Q: What does DFT (PBEsol) give for BaSrAuAs [F-43m]?
A: The computed minimum vertical band gap is 0.745 eV.

Q: What does HSEsol give for SnSi5 [Cmc21, #36] (in the unit cell of GeSi5)?
A: The computed minimum vertical band gap is 0.714 eV.

Task: estimate the HISS+SOC result for ordered InP0.4As0.4Sb0.2 [Cm, #8] (uniaxial [100] strain of -0.8%).
Answer: computed minimum vertical band gap 0.840 eV, strain energy E_s 0.587 meV atom⁻¹ and tension-positive uniaxial stress -0.844 GPa

Q: What does MN12-SX give for La2PdZnO6 [R-3, #148]?
A: The computed minimum vertical band gap is 3.741 eV.

Task: estimate the hybrid DFT (HSE06) result for Cs2LiAlCl6 [Fm-3m, #225] (at 1 GPa).
Answer: computed minimum vertical band gap 5.373 eV

Q: What does B1WC give for HgGaBr4 [P-1, #2] (at 3 GPa)?
A: The computed minimum vertical band gap is 3.429 eV.

Task: estimate the HSE03 result for ordered Sn0.25Ge0.125Si0.625 [Cmm2, #35].
Answer: computed minimum vertical band gap 0.576 eV

Q: What does r2SCAN+rVV10 give for W2SnS3Se3 [Cm, #8] (+1.6% (001) biaxial strain, out-of-plane dimension fixed)?
A: The computed minimum vertical band gap is 0.454 eV.